r2SCAN predicts that F₃LiMn in P6₃22 (remark: not the ground state; doubtful: it includes the strain energy of another functional's geometry) has a relative total energy (Pccn phase taken as zero) of -2.88 meV per atom.